EV93 predicts that the (0001) NbNi3 surface [R-3m, no. 166] (12.8 Å film) has a workfunction of 4.27 eV.
WC gives Al2Ba3O9Ti [P-3m1, no. 164] (remark: doubtful: the average over energy may be far from the value at the Fermi level itself, and can even change the other way) an average DOS within approximately ±0.4 eV of the Fermi level of 0.710 states/eV per atom.
PBEsol predicts that the (101) GeMo4Si2V surface [I4/mcm, no. 140] (10.8 Å film) has a surface formation energy of 2.41 J m-2.
SCAN+rVV10 predicts that a gold-for-zinc substitution (site 2 of 3) in Ca2PdPt3Zn4 [P-4m2, no. 115] (1 in 16) (remark: doubtful: it includes the strain energy of another functional's geometry) has a substitution energy of 0.64 eV.
PET-MAD-S 1.6 (machine-learned potential) gives an arsenic-for-antimony substitution in Ca6NiSb2 [P-62m, no. 189] (1 in 12) a substitution energy of -0.11 eV.
r2SCAN predicts that Ba3SrPd2Au [R3m] has a volume of 33.1 Å3/atom.
optPBE-vdW predicts that the (11-20) ordered In0.75Ga0.25N surface [R-3m, no. 166] (4.8 Å film) (remark: doubtful: it includes the strain energy of another functional's geometry) has a surface formation energy of 1.60 J m-2.
PBEsol gives a neutral In interstitial in Mo3InS3 [P63/m] (28-atom cell) (remark: doubtful) a net spin magnetization integrated over the cell of 0.139 μ_B and a largest local spin magnetic moment μ_spin of 0.018 μ_B.
r2SCAN predicts that ClCsO2 [Cmcm, no. 63] has a computed energy gap of 2.84 eV.
PBEsol predicts that Hf2IrSi2 [Immm, no. 71] has a Debye temperature from elastic constants of 386.6 K.
sX-LDA gives the (100) surface of BeCu2Br4 [I-42m] (11.2 Å film) a computed minimum direct energy gap of 4.308 eV.
MACE-MPA-0 (machine-learned potential) gives Cd2Mg2S2SeTe [Pm, no. 6] a transverse elastic wave velocity in the polycrystal of 1.959 km s⁻¹ and a Debye temperature from elastic constants of 214.8 K.
PBEsol gives the (11-20) CoNi2PtSi5 surface [P3m1, no. 156] (3.7 Å film) a workfunction of 4.67 eV.
PBEsol predicts that the (001) Al5Ni2 surface [C2/c, no. 15] (13.2 Å film) has an average nearest-neighbor distance of 2.391 Å, a slab thickness between the outermost nuclei of 11.87 Å and a shortest nearest-neighbor distance of 2.273 Å.
HSE06 predicts that a niobium-for-tellurium substitution in Li2MnO6Te [R3, no. 146] (1 in 4) has a net spin magnetization integrated over the cell of 11 μ_B and a largest local spin magnetic moment μ_spin of 2.752 μ_B.
MS-PBEl predicts that the (110) BaPt2Y surface [P4/mmm, no. 123] (10.1 Å film) (remark: doubtful) has an average DOS within approximately ±0.2 eV of the Fermi level of 0.475 states/eV per atom.
HSE06 gives the (110) ordered Hf0.5Ti0.5Se2 surface [Imma, no. 74] (5.2 Å film) an ionization energy of 6.10 eV.
MVS predicts that a two-dimensional structure of Ga3SSeTe (remark: doubtful) has a CBM depth below vacuum of 3.48 eV.
r2SCAN gives a neutral silicon vacancy (next to 2 Ir, 5 Ni and 6 Si) in IrNi3Si4 [R3, no. 146] (32-atom cell) an average DOS within approximately ±0.4 eV of the Fermi level of 0.313 states/eV per atom.
r2SCAN gives a neutral cobalt vacancy in CoZn4Zr [Pmma, no. 51] (24-atom cell) an average nearest-neighbor outward relaxation at the defect site of -0.091 Å and a maximum atomic displacement in the host lattice of 0.430 Å.
LDA gives Ag4Mg6Y [P-6m2, no. 187] an average DOS within approximately ±0.4 eV of the Fermi level of 0.409 states/eV per atom.
PBEsol gives Li substituting for Zn (next to 4 S) in Mg2Zn2S3Se [R3m] (1 in 8) (remark: doubtful: the moment doesn't fit the electron count, so bands are partly filled on this k-mesh) a computed maximum gap around the Fermi energy of 2.107 eV and a computed highest occupied to lowest unoccupied eigenvalue gap of 0.000 eV.
PBEsol predicts that the (100) MgNi2Si2 surface [I4/mmm, no. 139] (7.6 Å film) has a workfunction of 4.67 eV.
PBEsol gives the (010) Mg2O3Sr surface [Immm, no. 71] (8.3 Å film) a CBM depth below vacuum of 1.80 eV.
r2SCAN predicts that MgSc2Au4In [R-3m] has an E_f of -0.75 eV per atom.
MACE-MPA-0 (machine-learned potential) predicts that Cd5HgTe6 [C2, no. 5] has an E_f of -0.44 eV per atom.
r2SCAN gives the (11-20) surface of NbCoGe [P63mc] (6.0 Å film) an average DOS within approximately ±0.2 eV of the Fermi level of 0.448 states/eV per atom, a spin polarization P close to the Fermi level of 10.99 % and a largest local spin magnetic moment μ_spin of 1.601 μ_B.
OFR2 gives Al4Cr2Zr [I4/mmm, no. 139] an average DOS within approximately ±0.4 eV of the Fermi level of 0.728 states/eV per atom.
LDA predicts that Co2HfSc [P4/mmm, no. 123] has a net spin moment of 0.00 μB per atom.
PBEsol gives a cadmium-for-bismuth substitution in BiSbZr6 [Pm-3, no. 200] (1 in 4) an average DOS within approximately ±0.4 eV of the Fermi level of 1.290 states/eV per atom.
PBEsol gives Ge4NiPd2 [R-3m, no. 166] a volume of 16.2 Å3/atom.
HSE06 predicts that the (100) GaSc surface [Cmcm, no. 63] (11.9 Å film) has a computed energy gap of 0.00 eV.